Task: estimate the r²SCAN+rVV10 result for rutile-type TiO2 with 5 Sn substituted for Ti per 8 formula units (one SQS supercell, lattice relaxed at 0 GPa, space group Imm2, axes as in ideal rutile with a ≤ b) (remark: not checked against measurements; undoped rutile TiO2 comes out much too soft; includes local shifts around the defects).
Answer: mean polar displacement of Ti along a 0.060 Å, mean polar displacement of Ti along b 0.060 Å and mean polar displacement of Ti along c 0.000 Å